Compound	Space group	Functional	Remark	Calculated band gap [eV]
Ba4 Ir3 O10	Cmce, No. 64	hybrid DFT (HSE06)	-	0.74
Ba2TiVS6	C2/m	hybrid DFT (HSE06)	-	0.28
H1 I2 Tb1	R3m, No. 160	hybrid DFT (HSE06)	4f levels left out	3.65
Bi1 Hg1 Na1	F-43m, No. 216	hybrid DFT (HSE06)	-	0.00
C8H15NO6	P21	r2SCAN+rVV10	-	5.04
As2 Ba1 Mn1 Ru1	I-4m2, No. 119	hybrid DFT (HSE06)	-	0.00
Ac1 Ag1 Br6 Rb2	P2_1/c, No. 14	r2SCAN+rVV10	-	3.70
RbIrF5	C2/c	DFT (r2SCAN)	-	0.89
GdFe6Sn6	Cmcm	hybrid DFT (HSE06)	-	0.00
C6H12Ga4O18P6	P-1, No. 2	hybrid DFT (HSE06)	-	6.71
Bi1 Li3 Mg2 O6	C2/m, No. 12	hybrid DFT (HSE06)	-	3.73
PbY2I2	R-3m	hybrid DFT (HSE06)	-	0.39
Hf4 Ru3 Zn1	Pmmm, No. 47	DFT (r2SCAN)	-	0.00
Br6 Cd1 Zr1	P-31c, No. 163	r2SCAN+rVV10	-	2.90
Al2 Br6 I2 Mn1	C2/m, No. 12	hybrid DFT (HSE06)	-	4.37
Lu4 N2 S3	C2/m, No. 12	hybrid DFT (HSE06)	-	2.39
Cs2PdPt2S4	Fmmm	hybrid DFT (HSE06)	-	2.00
Cr3 N2	I4/mmm, No. 139	hybrid DFT (HSE06)	-	0.00
Ba4 Ge1 In1	P-1, No. 2	DFT (r2SCAN)	-	0.00
cubic spinel CdCr2O4	-	hybrid DFT (HSE06)	-	3.81
Hg5Sb2Br5	P-1	r2SCAN+rVV10	-	0.00
La6AuSn2	P-62m	DFT (r2SCAN)	-	0.00
Cr4 Ga1 Nb1	F-43m, No. 216	hybrid DFT (HSE06)	-	0.00
C11H9F2N3O	P-1	hybrid DFT (HSE06)	-	4.47
Al1 H1 K1 P1	P6_3mc, No. 186	hybrid DFT (HSE06)	-	3.11
F6 Mg1 Pb1	R-3, No. 148	hybrid DFT (HSE06)	-	5.44
C18H16O4	P-1, No. 2	hybrid DFT (HSE06)	-	3.32
Na1 Pu2 Rb3 Se6	C2/m, No. 12	hybrid DFT (HSE06)	-	1.49
Na4 Se5 U1	I4/m, No. 87	hybrid DFT (HSE06)	-	1.58
Ga1 Pt1 Zr2	P2_1/m, No. 11	DFT (r2SCAN)	-	0.00
Ga2(SeO4)3	R-3	GW (G0W0@r2SCAN)	-	6.10
Bi3SnSe6	P21/m	hybrid DFT (HSE06)	-	0.00